Relaxed structures from a DFT study of N on O's site next to Ti on Hf's site in HfO2 (P21/c); on the O site with 3 Hf at a mean 2.08 Å

They can include metastable forms, forms that only their symmetry keeps from distorting, and reference structures, such as a clean host or a free molecule. Many lattices were held, and may come from another functional. Learned potentials proposed many of the starting structures, and made any amorphous part.

A supercell with the defect (47 Hf, 1 N, 95 O and 1 Ti atoms, charge +2, net moment 1 μB), relaxed in HSE06:
144
Lattice="-4.2489 10.3633 -5.2169 4.2489 10.3633 5.2169 11.0918 -5.1816 -5.2374" pbc="T T T"
Hf 7.667 5.316 -8.906
O 6.16 6.491 -7.956
O 6.66 3.868 -7.737
O 6.643 9.023 -7.741
O 8.572 6.213 -7.245
O 8.482 0.905 -7.059
O 8.504 11.244 -7.082
O 3.365 6.043 -7.039
Hf 5.087 10.145 -6.756
Hf 5.06 4.956 -6.742
Hf 7.3 2.384 -6.303
Hf 2.207 7.534 -6.31
Hf 7.312 7.563 -6.328
O 9.019 -1.697 -6.014
O 3.89 3.452 -6.002
O 8.983 3.54 -6.005
O 3.908 8.643 -6.031
O -1.203 8.661 -6
O 8.999 8.688 -5.996
O 5.75 6.439 -5.352
O 10.872 6.437 -5.361
O 10.853 11.61 -5.361
O 10.939 -3.862 -5.341
O 10.848 1.242 -5.344
O 5.738 1.263 -5.334
O 0.628 6.439 -5.336
O 0.691 11.625 -5.336
O 5.742 11.625 -5.349
O 6.202 3.921 -5.116
O 1.117 9.1 -5.103
O 6.222 9.103 -5.124
O -1.917 11.712 -4.825
O 8.092 6.829 -4.502
O 8.06 12.051 -4.461
O 8.061 1.712 -4.449
O 2.946 6.884 -4.435
O 2.952 12.094 -4.425
Hf 4.663 7.979 -4.156
Hf 9.763 7.985 -4.152
Hf 9.738 13.153 -4.168
Hf 9.754 -2.387 -4.148
Hf 4.637 2.789 -4.13
Hf 9.766 2.823 -4.146
Hf -0.479 7.977 -4.128
Hf -0.389 13.195 -4.149
Hf 4.663 13.175 -4.141
Hf 6.882 0.222 -3.712
Hf 11.984 0.212 -3.705
Hf 1.762 5.413 -3.705
Hf 6.875 5.386 -3.709
Hf 12.002 5.399 -3.713
Hf 1.783 10.591 -3.696
Hf 6.87 10.572 -3.703
Hf 11.976 10.58 -3.716
Hf 6.866 15.76 -3.708
O 8.586 -0.876 -3.422
O 3.46 4.3 -3.407
O 8.573 4.283 -3.386
O -1.69 9.434 -3.375
O 8.564 9.448 -3.383
O 3.474 9.48 -3.427
O 8.58 14.649 -3.409
O 3.471 14.679 -3.414
O 0.201 11.719 -2.754
O 5.284 1.316 -2.711
O 10.431 1.337 -2.74
O 0.19 6.516 -2.724
O 5.3 6.491 -2.737
O 10.445 6.514 -2.736
O 5.308 11.689 -2.734
O 10.416 11.709 -2.738
O 5.306 16.884 -2.732
O 5.788 -1.344 -2.499
O 0.651 3.846 -2.462
O 5.772 3.838 -2.5
O 10.91 3.857 -2.515
O 0.651 9.045 -2.5
O 5.779 9.011 -2.515
O 10.898 9.038 -2.505
O 0.675 14.219 -2.517
O 5.78 14.206 -2.493
O 7.622 0.88 -1.833
O 2.494 6.06 -1.823
O 7.642 6.095 -1.844
O 12.782 6.096 -1.844
O 2.5 11.237 -1.823
O 7.615 11.251 -1.82
O 2.505 16.428 -1.825
Hf 4.191 4.969 -1.555
Hf 4.203 10.137 -1.563
Hf 4.323 -0.259 -1.456
Hf -0.931 4.993 -1.523
Hf 9.344 4.977 -1.536
Hf -0.895 10.16 -1.546
Hf 9.326 10.152 -1.532
Hf -0.896 15.317 -1.526
Hf 4.218 15.332 -1.532
Hf 6.477 2.379 -1.106
Hf 11.559 2.375 -1.112
Ti 1.193 2.597 -1.11
Hf 6.445 7.547 -1.105
Hf 1.313 7.561 -1.088
Hf 11.554 7.562 -1.097
Hf 1.336 12.742 -1.082
Hf 6.433 12.738 -1.084
Hf 1.331 17.915 -1.09
N 2.445 1.029 -0.934
O 2.907 3.445 -0.817
O 8.152 3.496 -0.792
O 13.273 3.484 -0.829
O 3.03 8.64 -0.807
O 3.046 13.833 -0.792
O 8.112 8.709 -0.74
O 4.884 6.436 -0.133
O 9.976 6.466 -0.117
O 4.856 11.605 -0.134
O 0.277 3.889 0.108
O 5.293 3.925 0.095
O 10.476 3.933 0.098
O 0.242 9.098 0.113
O 5.33 9.101 0.079
O 10.455 9.111 0.111
O 0.24 14.28 0.11
O 5.346 14.282 0.129
O 0.222 19.467 0.1
O 2.078 6.874 0.786
O 7.175 6.933 0.804
O 12.314 6.874 0.772
O 2.099 12.072 0.791
O 2.07 17.247 0.779
O 7.153 12.062 0.86
Hf 3.764 7.969 1.071
Hf 8.881 8.019 1.095
Hf 3.789 13.174 1.081
Hf 5.94 10.514 1.41
Hf 6.021 5.418 1.521
O 2.563 4.186 1.814
O 2.653 9.514 1.811
O 2.614 14.673 1.814
O 7.669 9.578 1.931
O 4.439 6.519 2.482
O 4.634 11.723 2.534
O 4.955 9.056 2.717
Hf 3.382 10.172 3.699
